Simulation summary

The recoil ejection of O from the surface of hydroxylated monoclinic HfO₂ (001) surface with a bridging-OH density of 7.6 nm⁻² (kick along the outward normal to the O atom, which has 3 O-Hf bonds to the surface and lies 2.22 Å below the highest atom, 1.06 nm² cell at 0 K) was studied in r2SCAN molecular dynamics (remark: not checked against measurements), where its estimated final outward KE of ejected O following a recoil of 12.76 eV equals 0.33 eV and its estimated final outward KE of ejected O following a recoil of 14.17 eV equals 2.22 eV.